First-principles data

Ta2SiGe3 (C2); PET-OMAD-S (machine-learned potential); minimum optical phonon frequency ω_min at the Γ point (imaginary modes negative): 111.4 cm-1
Sr₂Bi₂O₇ (No. 12); SevenNet-0 (machine-learned potential); minimum optical phonon frequency ω_min at the Γ point (imaginary modes negative): 30.45 cm-1
HfIr₅Al₄ (No. 123); PET-OMat-S (machine-learned potential); minimum optical phonon frequency ω_min at the Γ point (imaginary modes negative): 47.51 cm-1
Co₈Ge (No. 139); PET-OMat-S (machine-learned potential); minimum optical phonon frequency ω_min at the Γ point (imaginary modes negative): 143.3 cm-1
AgYS2O8 (C2/m); MACE-MPA-0 (machine-learned potential) (remark: doubtful: it relaxed to a cell whose proportions differ from the given one's by over 8%); minimum optical phonon frequency ω_min at the Γ point (imaginary modes negative): 30.44 cm-1
C₁₄H₁₀Br₄FeS₉ (No. 2), at 2 GPa; PET-OMat-S+D3(BJ) (machine-learned potential); minimum optical phonon frequency ω_min at the Γ point (imaginary modes negative): 20.93 cm-1
V2NbCo3 (P4/mmm); HSEsol (remark: doubtful: it relaxed to a cell whose proportions differ from the given one's by over 8%); minimum optical phonon frequency ω_min at the Γ point (imaginary modes negative): 137.8 cm-1
Pb2ZrTiO6 (Pmm2); MACE-MPA-0 (machine-learned potential) (remark: doubtful: it relaxed to a cell whose proportions differ from the given one's by over 8%); minimum optical phonon frequency ω_min at the Γ point (imaginary modes negative): 37.41 cm-1
Cu₂HgSiSTe₃ (No. 8); r2SCAN meta-GGA; minimum optical phonon frequency ω_min at the Γ point (imaginary modes negative): 26.32 cm-1
Ba₂PbS₃ (No. 164); WC; minimum optical phonon frequency ω_min at the Γ point (imaginary modes negative): 46.57 cm-1
Sr4Au3Sb (I4/mmm); GGA-PBEsol; minimum optical phonon frequency ω_min at the Γ point (imaginary modes negative): 36.01 cm-1
SnGe₄Si₇ (No. 8); GFN1-xTB (tight binding); minimum optical phonon frequency ω_min at the Γ point (imaginary modes negative): 39.86 cm-1
Si₂H₂Cl₄ (No. 14), at 3 GPa; rVV10; minimum optical phonon frequency ω_min at the Γ point (imaginary modes negative): 53.26 cm-1
Rh4Ni3 (Cm); SevenNet-0 (machine-learned potential); minimum optical phonon frequency ω_min at the Γ point (imaginary modes negative): 96.26 cm-1
MnAlSn (No. 129); GGA-PBEsol; minimum optical phonon frequency ω_min at the Γ point (imaginary modes negative): 96.86 cm-1
V3CrAl2C2 (P3m1); PET-OMat-S (machine-learned potential); minimum optical phonon frequency ω_min at the Γ point (imaginary modes negative): 101.2 cm-1
C₂H₆N₁₀O₂ (No. 2), at 2 GPa; HSE06+D3(BJ); minimum optical phonon frequency ω_min at the Γ point (imaginary modes negative): 68.85 cm-1
ordered Zn₀.₇₅Hg₀.₂₅Se (No. 25); Stillinger-Weber (force field); minimum optical phonon frequency ω_min at the Γ point (imaginary modes negative): 57.08 cm-1
AgCu4NiBi2 (Pm); PET-OMat-S (machine-learned potential); minimum optical phonon frequency ω_min at the Γ point (imaginary modes negative): 50.93 cm-1
Al₂STe₂ (No. 44); BLYP; minimum optical phonon frequency ω_min at the Γ point (imaginary modes negative): 73.27 cm-1
CsBaI3 (Cmcm); MACE-MPA-0 (machine-learned potential); minimum optical phonon frequency ω_min at the Γ point (imaginary modes negative): 20.54 cm-1
Na₃PuO₄ (No. 69), +2.4% biaxial strain parallel to (001); PET-OMat-S (machine-learned potential); minimum optical phonon frequency ω_min at the Γ point (imaginary modes negative): 22.70 cm-1
W₃Ag₂Ni (No. 123); PET-OMat-S (machine-learned potential); minimum optical phonon frequency ω_min at the Γ point (imaginary modes negative): 57.13 cm-1
CuVF₆ (No. 148); CHGNet 0.3.0 (machine-learned potential); minimum optical phonon frequency ω_min at the Γ point (imaginary modes negative): 51.58 cm-1
TiTaWCo (No. 216); EAM (force field); minimum optical phonon frequency ω_min at the Γ point (imaginary modes negative): 146.8 cm-1
Be₄OsGe (No. 216); MACE-MPA-0 (machine-learned potential); minimum optical phonon frequency ω_min at the Γ point (imaginary modes negative): 180.3 cm-1
Zn₃Se₂Te (No. 119); PET-MAD-S 1.6 (machine-learned potential); minimum optical phonon frequency ω_min at the Γ point (imaginary modes negative): 61.66 cm-1
Hf₆RuRh (No. 139); HSE06 hybrid DFT; minimum optical phonon frequency ω_min at the Γ point (imaginary modes negative): 84.74 cm-1
Ba₃WN₃ (No. 63); MACE-MPA-0 (machine-learned potential); minimum optical phonon frequency ω_min at the Γ point (imaginary modes negative): 32.07 cm-1
AgNi₃Cu₂ (No. 164); PET-OMat-S (machine-learned potential); minimum optical phonon frequency ω_min at the Γ point (imaginary modes negative): 86.77 cm-1
In3CuO (P4/mbm); MACE-MPA-0 (machine-learned potential) (remark: doubtful: it relaxed to a cell whose proportions differ from the given one's by over 8%); minimum optical phonon frequency ω_min at the Γ point (imaginary modes negative): -59.55 cm-1
Y₃Cr₅O₁₂ (No. 230); SevenNet-0 (machine-learned potential); minimum optical phonon frequency ω_min at the Γ point (imaginary modes negative): 61.60 cm-1